1. tetragonal BiCoO3 (P4mm): r2SCAN+U ratio of bulk modulus to shear modulus 2.27, longitudinal acoustic velocity 4.21 km/s, transverse speed of sound 2.22 km/s, v_m 2.48 km/s, Debye temperature θ_D 313 K, lower limit of lattice thermal conductivity 0.86 W/(m K)
2. Na2S2SeZr (C2/m): r²SCAN computed minimum direct band gap 2.23 eV